Simulation summary

At the r²SCAN level, NiPtAl2 (P4/mmm, tetragonal) (-1.6% [001] uniaxial strain) (remark: without LO-TO splitting) shows an ω_max(Γ) of 342 1/cm.